Computed values

rSCAN predicts that Ge₂Sn₂STe₃ [Pmmm] (remark: doubtful: it includes the strain energy of another functional's geometry) has a formation energy of -0.12 eV per atom.
PET-OMat-S (machine-learned potential) predicts that OsCoSn₄ [I422] has a formation energy of 0.02 eV per atom.
DFT-PBEsol predicts that Cd2Sn2SiO8 [C2/m] has a volume of 12.9 Å³ per atom.
PBEsol+SOC gives Zr₂InB [R3̄m] a formation energy of -0.48 eV per atom.